Simulation summary

La solute atom at an Ag lattice site, coherent TB on (111), in cubic Ag (metallic silver) [Fm-3m] (bulk site taken as the zero of energy) was studied in PBEsol on rescaled r2SCAN geometries (VASP) (remark: not checked against measurements), where its E_seg (hexagonal stacking, 0.0 Å from the fault midplane) equals -0.020 eV and its E_site at d = 2.4 Å from the fault center (cubic layer) equals -0.030 eV.